Calculations on a Zn atom (bonded to 4 O at 1.94 to 2.09 Å) in a-InGaZnO$_{4}$ obtained at a quenching rate of 3 K ps⁻¹ (non-defective cell, melt-quench realization 4) with r2SCAN with semicore states (remark: such values missed their lab check; a learned potential made the glass) yield a quadrupole coupling C_Q of ⁶⁷Zn of 31.9 MHz.